DFT results

Calculations on C2SiZr in P3m1 (P3m1 atomic arrangement with 38% mixed pairs) with PET-OMat-S (machine-learned potential) yield an enthalpy of formation of 0.0 eV per atom.
Experimentally, Mg3Sb2 (P-3m1) has a formation enthalpy of -0.591 eV/atom. Calculations on Mg3Sb2 in Pn-3m with r2SCAN meta-GGA yield an enthalpy of formation of -0.4 eV per atom.
With vdW-DF-cx, we obtain for SbScSe2Te in R3m (remark: doubtful: it includes the strain energy of another functional's geometry) an enthalpy of formation of -0.9 eV per atom.
Calculations on ordered Ga0.5Al0.5N in P3m1 with PBE+D3 yield an enthalpy of formation of -1.0 eV per atom.
With DFT (PBEsol), we obtain for Mg3Zn5Se8 in Pm an enthalpy of formation of -0.9 eV per atom.
With SCAN, we obtain for O9Pb3SnTi2 in Cm (remark: doubtful: it includes the strain energy of another functional's geometry) an enthalpy of formation of -2.3 eV per atom.
With DFT-LDA, we obtain for GeBi2Se2Te2 in I-4m2 an enthalpy of formation of -0.1 eV per atom.
Experimentally, In2O3 (Ia-3) has a formation enthalpy of -925.27 kJ/mol (298 K). Calculations on Rh2O3(II)-type In2O3 with DFT (PBEsol) (remark: doubtful: it includes the strain energy of another functional's geometry) yield an enthalpy of formation of -1.6 eV per atom.
With DFT (PBE), we obtain for BiLi2O6V in R3 (remark: doubtful: it includes the strain energy of another functional's geometry) an enthalpy of formation of -1.7 eV per atom.
With DFT-LDA, we obtain for ordered Ta0.5Nb0.5MoC in P3m1 (P3m1 atomic arrangement with 10% mixed pairs) an enthalpy of formation of -0.4 eV per atom.
Calculations on InNaO2 in R-3m with MACE-MPA-0 (machine-learned potential) yield an enthalpy of formation of -1.5 eV per atom.
Measurements on HfO2 (phase not stated) find a formation enthalpy of -1113 kJ/mol (298 K). Calculations on HfO2 in C2/m with SevenNet-l3i5 (machine-learned potential) yield an enthalpy of formation of -3.5 eV per atom.